DFT results

| Formula | Space group | System | Functional | Remark | Result |
|---|---|---|---|---|---|
| rutile SnO2 | P42/mnm | interstitial C, with the pure elements as reservoirs | r2SCAN with HSE06 band edges | a lower state may be missing; an unsure finite-size correction; not checked against measurements | defect formation energy at mid-gap 0.90 eV; most stable charge state with the Fermi level at midgap 4 e |
| gaseous 2,4-dimethyl-1,3-pentadiene (Hdmpd) | - | C atom (bonded to 2 H and C), isolated molecule | PBEsol ΔSCF on r2SCAN+rVV10 geometries | - | vacuum-referenced C 1s core-level binding energy calibrated against one experimental peak 289.47 eV; ΔE$_B$(C 1s) relative to C bound to 4 H in CH$_4$(g) -1.37 eV |
| wurtzite GaN | - | gallium-on-nitrogen antisite (GaN), charge +1, spin 3/2, about C3v symmetry, nucleus: Ga with 3 N at 1.92 Å and 1 Ga at 2.33 Å, 2.33 Å from the atom with the most spin, mean of 3 alike | r2SCAN on HSE06 geometries | the isotropic part lacks core polarization; in a test radical the isotropic part was over 25% off the all-electron value | ⁶⁹Ga isotropic hyperfine coupling 108 MHz; Ga-69 dipolar hyperfine constant A$_{dip}$ (A∥ = A$_{iso}$ + 2A_dip) 24.7 MHz |
| beta-Si$_3$N$_4$ | P6$_3$/m | germanium-on-nitrogen substitution (GeN), on N bonded to 3 Si at 1.74 Å on average, magnetization 0 μB per cell at charge +3 and 1 μB per cell at charge +2, not the lowest-energy form at charge +2 | DD-r2SCAN | it has rearranged away from the named sites; one charge is never the lowest (negative U) | (2+/3+) thermodynamic transition level above the valence band edge 1.47 eV; (2+/3+) thermodynamic transition level below the conduction band edge 5.49 eV |
| dried amorphous SiO2, with strained, exposed Si and 1.4 free OH per nm² | - | C atom (bonded to 3 H and Si; one of 3 alike) of intact adsorbed SiMe3(OMe), coverage 0.69 per nm² | r2SCAN ΔSCF on r2SCAN+rVV10 geometries | not checked against measurements; one small patch, and a learned potential made the glass; the surface is metastable, as it has a lower form | core-level C 1s binding-energy shift (relative to C bonded to 3 H and Si in gaseous SiMe3(OMe)) 0.90 eV; initial-state part of the C 1s shift (relative to C bonded to 3 H and Si in gaseous SiMe3(OMe)) 1.63 eV; final-state (screening) part of the C 1s shift (relative to C bonded to 3 H and Si in gaseous SiMe3(OMe)) -0.73 eV |
| the gas-phase dissociative electron attachment e⁻ + WSF2 → WF2 + S⁻ | - | - | r2SCAN-D4//ωB97X-D3(BJ) | not checked against measurements; a ground state's spin is unsure | 0 K thermochemical threshold energy 3.74 eV |
| W | Im-3m | under a constant hydrostatic pressure of 4 GPa, in tension along [100], other stresses relaxed, stress and strain counted from the hydrostatic state | r2SCAN | - | length of the most stretched W–W bond at 12.5% tensile strain 3.549 angstrom; length of the most stretched W–W bond at 15% tensile strain 3.627 angstrom; length of the most stretched W–W bond at 17.5% tensile strain 3.706 angstrom; length of the most stretched W–W bond at 20% tensile strain 3.785 angstrom |
| the aqueous reaction HF + Si(OH)2(OSiH3)2 → SiH3(OH) + SiF(OH)2(OSiH3) | - | undissociated molecules at 1 mol/L in pure water, no explicit solvent | LC-ωPBE-D3(BJ)/SMD//B3LYP-D4 | checked against only a few measurements; the continuum hydrates HF too weakly | ΔG of reaction (25 °C) -23.0 kJ mol⁻¹ |